Simulation summary

Compound & Symmetry & Case & Theory & Remark & Result \\
\hline
low quartz (SiO$_2$) & - & substitutional carbon on the oxygen site, net spin 1 μB at charge +1 and 2 μB at charge 0, in a metastable form at charge 0 & r2SCAN + one-dimensional multiphonon theory with HSE06 coupling & one charge is never the lowest (negative U); one vibration describes it poorly; other routes probably dominate; such values missed their lab check badly, and real capture can be far faster & hole capture cross-section σ$_p$ at 300 K via direct multiphonon emission, defect charge q = 0 before capture 6.7e-23 cm² \\
Ga1 N1 & - & gallium-on-nitrogen antisite defect, net spin 0 μB at charge +4 and 1 μB at charge +3 & HISS + one-dimensional multiphonon theory with HSE06 coupling & one charge is never the lowest (negative U); an unsure charge correction; other routes probably dominate; the repulsion is overstated; depends on where the coupling is taken; such values missed their lab check badly, and real capture can be far faster & hole capture cross-section σ$_p$ at 300 K via direct multiphonon emission, defect charge q = +3 before capture 8.6e-24 cm² \\
beta-Si$_3$N$_4$ & #176 & iron interstitial, net spin 2 μB at charge 0 and 3 μB at charge -1, in a metastable form at charge -1 & HSE06 + one-dimensional multiphonon theory & the carrier changes its orbital on the way; from an extrapolated curve; other routes probably dominate; such values missed their lab check badly, and real capture can be far faster & σ$_n$ (direct multiphonon, 300 K, q = 0) 5.6e-20 cm²; σ$_n$ (direct multiphonon, 150 K, q = 0) 1.1e-21 cm²; σ$_n$ (direct multiphonon, 450 K, q = 0) 3.3e-19 cm²; C$_n$ (300 K, direct multiphonon capture, defect charge q = 0 before capture) 7.7e-13 cm³/s; local Arrhenius activation energy of the electron-capture cross-section σ$_n$ at about 300 K, trap charge 0 before capture 0.13 eV \\
monoclinic HfO$_2$ & #14 & copper interstitial, net spin 0 μB at charge +3 and 1 μB at charge +2 & HSE06 + one-dimensional multiphonon theory & the host also self-traps holes; the repulsion is overstated; such values missed their lab check badly, and real capture can be far faster & hole capture cross-section σ$_p$ at 300 K via direct multiphonon emission, defect charge q = +2 before capture 2.2e-20 cm²; hole capture cross-section σ$_p$ at 150 K via direct multiphonon emission, defect charge q = +2 before capture 4.9e-22 cm²; hole capture cross-section σ$_p$ at 450 K via direct multiphonon emission, defect charge q = +2 before capture 1.4e-19 cm²; nonradiative hole capture coefficient at 300 K, direct multiphonon emission, for a centre initially in charge state +2 1.5e-13 cm³/s; activation energy of the hole capture cross section near 300 K for charge state +2 0.13 eV \\